Computed values

According to DFT (PBEsol), triclinic TaNb3P4 (P1) (atomic ordering with Cm symmetry) has an energy relative to the C2 order of -0.021 meV/atom.

At the r2SCAN meta-GGA level, monoclinic Hf2ZrCN2 (C2/m) (atomic ordering with Immm symmetry) (remark: doubtful: it includes the strain energy of another functional's geometry) shows an energy relative to the C2 order of 1.719 meV/atom.